We ran r2SCAN + T-matrix and Boltzmann transport on B on Zn's site in ZnInGaO4 [R3m] (ordered model, charge +1, no free-carrier scattering, 1e20 defects/cm³) (remark: this method missed its lab check on dopants that give free carriers; the real, disordered material conducts heat much less well) and found that its avg. phonon-defect scattering rate (ΔM only, f = 0.5 THz) is 0.0035 ns⁻¹, its avg. phonon-defect scattering rate (ΔM only, f = 1 THz) is 0.056 ns⁻¹, its avg. phonon-defect scattering rate (ΔM only, f = 1.5 THz) is 0.28 ns⁻¹, its avg. phonon-defect scattering rate (ΔM only, f = 2 THz) is 0.97 ns⁻¹, its avg. phonon-defect scattering rate (ΔM only, f = 3 THz) is 10 ns⁻¹ and its avg. phonon-defect scattering rate (ΔM only, f = 4 THz) is 25 ns⁻¹.

When an O atom (bonded to 1 In, 1 Ga and 1 Zn; 2.04 Å from the defect) at interstitial H (charge +1; as a hydroxyl; nearest metals In at 2.6 Å, In at 2.7 Å, In at 2.8 Å, Ga at 2.8 Å and In at 2.9 Å) in amorphous InGaZnO_x (In/Ga/Zn molar ratio 3/1/2) is calculated with DFT-r2SCAN (remark: not checked against measurements; a learned potential made the glass; without the cell's charged background, about 0.2 eV higher per unit of positive charge; with the core hole its sign may differ), the O 1s XPS binding energy shift (initial-state approximation) referenced to the mean of all O sites in the defect-free film is -0.13 eV and the O 1s binding energy shift without final-state effects, relative to the same atom in the absence of the defect is -0.05 eV.

We ran harmonic transition-state theory on optB88-vdW//rev-vdW-DF2 on the reaction NH3* + Cl* → NH2* + HCl* on Mo/N-terminated β-Mo2N(001) (remark: the same calculation in rev-vdW-DF2 missed its lab check on barriers) and found that its log10(k_rev/s⁻¹) at 300 °C, per site at unit coverages is 11.8.

When a C dangling bond (backed by three Si, a C adatom over a second-layer C) with N in place of the C near the interface of SiO2 on the polar faces of 4H-SiC (depth 0.4 Å from interface 1 into amorphous SiO₂, 4H-SiC Si face (0001)) is calculated with TASK (remark: one site in one model; one charge is only metastable; includes a wider rearrangement of the stack; the same calculation in HSE06 missed its lab check), the Et − Ev (-1/-2), 4H-SiC is 3.05 eV.

We ran rev-vdW-DF2 on the band of the bend of GeH bonded to two Ge and Si (mixed with the bend of GeH bonded to Ge and two Si; 2 modes per cell) on Si0.5Ge0.5(100), with OH on each dimer's Si and H on its Ge, on alternate sides of the row (cell area 1.2 nm²) (remark: one random arrangement of the alloy) and found that its intensity-weighted average harmonic wavenumber is 522 cm^-1.

When an O atom (neighbours Ga at 1.84 Å (which has 5 O), In at 2.10 Å (5 O), In at 2.14 Å (6 O)) in a-In-Ga-O (cation ratio In:Ga = 1:1) (pristine structure from quench run 2) is calculated with r2SCAN ΔSCF (remark: not checked against measurements; a learned potential made the glass), the O 1s BE shift vs. mean O BE of the defect-free film is 0.12 eV.

We ran DFT-r2SCAN on the magnesium-hydrogen pair (Mg(Zr)–Hᵢ) in m-ZrO₂ (defect charge of -1) (remark: such values missed their lab check) and found that its initial-state O 1s core-level binding energy shift relative to the pristine crystal for an atom 3.0 Å from the defect center is -0.41 eV, its initial-state O 1s core-level binding energy shift relative to the pristine crystal for an atom 3.2 Å from the defect center is -0.10 eV, its initial-state O 1s core-level binding-energy shift relative to the perfect crystal, averaged over 2 atoms 3.3 Å from the defect center is -0.14 eV and its initial-state O 1s core-level binding energy shift relative to the pristine crystal for an atom 3.6 Å from the defect center is -0.10 eV.

We ran DFT-HSE06 on substitutional bromine on the oxygen site (BrO) in beta-Ga₂O₃ (Wyckoff letter i, multiplicity 4, bonded to 3 Ga, mean bond length 1.91 Å) (remark: a further charge may be stable; this method missed its lab check) and found that its lower end of the stable charge-state range is 0.00 e.

We ran r2SCAN-D4//ωB97X-D3(BJ) on gaseous SnCl4(NCMe) (name: (acetonitrile)tetrachlorotin) (remark: not checked against measurements) and found that its vertical ionization potential is 10.12 eV, its adiabatic ionization energy is 9.51 eV, its vertical electron affinity is 0.84 eV, its EA_ad (anion is a loosely bound fragment complex) is 2.74 eV and its anion vertical detachment energy (anion consists of loosely bound fragments) is 4.12 eV.

When an O atom (neighbours Ga at 1.81 Å (which has 4 O), In at 2.11 Å (5 O), In at 2.24 Å (6 O)) in amorphous In-Ga-Zn oxide (In:Ga:Zn = 1:3:2) (defect-free, quenched sample 4, 1 eV broadening, energy scale calibrated to ZnO's measured peak) is calculated with r2SCAN with half a core hole (remark: such values missed their lab check; a learned potential made the glass), the E_onset (O K-edge, σ = 0.25 Mb) is 531.25 eV, the spectral centroid Ec of the oxygen K-edge absorption in the range 528 to 548 eV is 538.45 eV, the E_peak (O K-edge XAS, peak 1 of 3) is 533.8 eV, the hν at the 2nd of 3 O K-edge absorption maxima is 539.1 eV and the energy position of peak 3 of 3 in the O K-edge absorption spectrum is 543.2 eV.

When interstitial Mn in NiSi [Pnma] is calculated with RPBE on r2SCAN geometries (remark: not checked against measurements; it pushes an atom of Ni off its site), the Mn defect formation energy (reference: elemental bulk Mn) is 1.03 eV.

We ran r2SCAN ΔSCF on r2SCAN+rVV10 geometries on an O atom (bonded to C, and to Ti of the surface; accepting an H bond from O) of intact adsorbed hexafluoroacetylacetone (enol) on O-terminated TiN(111) (1 ML of O on the sites of the next N layer, with H on one third of the O atoms) (adsorbed at a surface density of 1.08 × 10¹⁴ per cm²) (remark: not checked against measurements; an idealized termination; a bond of the surface opens) and found that its core-level O 1s binding-energy shift (relative to O bonded to C in gaseous Hhfac, after adding the adsorbate-free surface's work function) is -3.86 eV, its initial-state part of the O 1s shift (relative to O bonded to C in gaseous Hhfac, after adding the adsorbate-free surface's work function) is -1.66 eV and its final-state (screening) part of the O 1s shift (relative to O bonded to C in gaseous Hhfac, after adding the adsorbate-free surface's work function) is -2.20 eV.

When the gas-phase dissociation Hf(NMe2)(OH)2 → Hf(NMe2)(OH) + OH is calculated with PBE0-D3(BJ)//ωB97X-D3(BJ) (remark: not checked against measurements), the bond dissociation energy (BDE) at 0 K is 5.49 eV.

We ran PBE0-D3(BJ)//ωB97X-D3(BJ) on the gas-phase dissociative ionization e⁻ + i-C3F7CN → i-C3F7 + CN⁺ + 2 e⁻ (parent molecule: heptafluoroisobutyronitrile) and found that its thermodynamic threshold (T = 0 K) is 18.58 eV.

We ran r2SCAN+rVV10 on tetragonal P42/nmc HfO₂ with Y substituting 12.5% of the cation sites and F substituting 6.25% of the anion sites (zero external stress, random alloy modelled by one Hf₂₈Y₄O₆₀F₄ SQS) (remark: this method missed its lab check; the tetragonal cell is distorted, and is tetragonal only on average) and found that its energy difference from the polar Pca2_1 phase, E − E(Pca2_1) is 36.6 meV per formula unit.

We ran DFT-PBEsol on interstitial O at the asymmetric 70° grain boundary (10 -6 -4 1)/(8 -6 -2 -9) in hcp Ru (site ranked 85 of 137 from the most stable by a learned potential, 0.99 solute atoms per nm²) (remark: not checked against measurements) and found that its ΔE_seg (reference: solute at its most stable site in bulk Ru, negative = favourable) is -0.92 eV.